According to PBEsol on HSE06 geometries, a carbon antisite on the silicon site adjacent to a vanadium substitutional on silicon in 4H-SiC (4H polytype, charge 0, spin 1/2, on the quasi-cubic site of Si and the quasi-cubic site of Si, about C1 symmetry) has an integrated spin density summed over all C sites of 0.02 electrons, an integrated spin density summed over all Si sites of 0.09 electrons and an integrated spin density summed over all V sites of 0.89 electrons.
According to PBEsol on HSE06 geometries, sodium on a lattice site in C (space group Fd-3m, cubic) (charge -1, spin 1, about C2v symmetry) (remark: not a gapped ground state in this method) has an integrated spin density summed over all C sites of 1.89 electrons and an integrated spin density summed over all Na sites of 0.11 electrons.